DFT results

Formula; Symmetry; System; Functional; Remark; Result; experiment
(100)-oriented As2 Ba1 Mn1 O8 surface; No. 12; 8.1 Å thick layer; SevenNet-0 (machine-learned potential); not the ground state; surface energy per unit area 1.2 J m⁻²; -
In2 Mg1 Rh1; No. 63; neutral Mg on the Rh site (MgRh), 24 atoms per supercell, pure elements as reference; PBEsol; -; formation enthalpy 1.6 eV; -
Zr2Ti3NbN6; Pmm2; -; r2SCAN; -; "cell parameter a 3.105 Å; lattice parameter b 4.398 Å; c lattice constant 9.325 Å"; -
Li2O; Fm-3m; Sb substituting for Li, 1 in 16; B3LYP; -; "calculated widest band gap in the vicinity of the Fermi level 2.868 eV; calculated occupied-unoccupied gap 2.868 eV"; undoped Li2O (Fm-3m): band gap = 8.0 eV (single crystal)
Ag2 La1 Zn1; -; (11-20) slab, thickness ≈ 11 Å, indices referred to the ordered cell, Li substituted for the outermost Ag; HSE06; -; work function φ 3.1 eV; -
Al1 Co1 Mn2; No. 216; -; r2SCAN+rVV10; -; highest spin magnetic moment among all atomic sites 3.656 μ_B; -
YSc4; I4/mmm; (110) surface, 7.0 Å film; HSE06; -; calculated energy gap 0.0 eV; -
Al1 Hf6 In1 P2; No. 38; -; PBEsol; -; volume per atom 20 Å^3/atom; -
Li2MgZnN2; R3m; neutral Mg vacancy, 24-atom cell, from the pure elements; LDA; doubtful: it includes the strain energy of another functional's geometry; formation enthalpy 4.5 eV; -
(001)-oriented Ge6 Hf2 Ta1 surface; No. 21; 13.8 Å thick layer; PBEsol; -; surface energy per unit area 1.8 J m⁻²; -
S1 Te3 Zn4; No. 215; -; optB88-vdW; -; volume per atom 27 Å^3/atom; -
LaZnSi; P-6m2; (11-20) surface, 10.4 Å film; PBEsol; -; electronic density of states near the Fermi level (within about 0.2 eV) 0.799 states/eV per atom; -